{"formula": "bare silicon (001) surface with a 2×1 reconstruction", "case": "band of the As-H stretch of AsH2 bonded to Si (the higher in wavenumber of 2 such; one mode per cell) at the reacting site after the step AsH3(g) → AsH2* + H* (at the two atoms of one dimer (bare Si and bare Ge)), cell area 2.4 nm²", "xc": "r2SCAN+rVV10", "remark": "not checked against measurements; this method's intensities are noisy on Si and Ge, and weak ones by twofold or more; the product may have lower forms", "IR intensity per cell with the field normal to the surface [km/mol]": 3.8}
{"formula": "β-Si3N4(0001) with 6.0 NH2 and 6.0 NH per nm²", "case": "band of the C-H stretch of CH3 bonded to N (the 3rd highest in wavenumber of 3 such; 3 modes per cell) at the reacting site after the step N-H* + SiMe2(NMe2)2 → N-SiMe(NMe2)2* + CH4, 1.5 nm² cell", "xc": "r2SCAN+rVV10", "remark": "not checked against measurements; the product may have lower forms", "IR intensity per cell with the field normal to the surface [km/mol]": 120}
{"formula": "hydroxylated monoclinic HfO2(-111), with 2.3 terminal OH and 2.3 bridging OH per nm²", "case": "band of the skeletal bend at CH bonded to two C (mixed with the skeletal bend at C bonded to two C and N; the 2nd highest in wavenumber of 3 such; 2 modes per cell) at the reacting site after the step OH* + aniline → NHPh* + H2O, 1.3 nm² cell", "xc": "DFT-PBEsol", "remark": "not checked against measurements; the product may have lower forms", "IR intensity per cell with the field normal to the surface [km/mol]": 0.9}
{"formula": "(101) surface of α-cristobalite SiO2 with 4.9 Q³ silanols/nm²", "case": "band of the bend of OH bonded to Mo and Si (one mode per cell) at the reacting site after the step Mo(CO)6 → Mo(CO)5* + CO, cell area 1.6 nm²", "xc": "r2SCAN+rVV10", "remark": "not checked against measurements; the product may have lower forms", "IR intensity per cell with the field normal to the surface [km/mol]": 49}
{"formula": "surface-hydroxylated α-Al2O3(0001) with bridge-bonded OH at an areal density of 15.3 nm⁻²", "case": "band of the O-H stretch of OH bonded to two Al (the lower in wavenumber of 2 such; one mode per cell) at the reacting site before the step O-H* + SiH3(NSi2H6) → O-SiH3* + disilazane, cell area 1.4 nm²", "xc": "DFT-PBEsol", "remark": "not checked against measurements", "IR intensity per cell with the field normal to the surface [km/mol]": 7.0}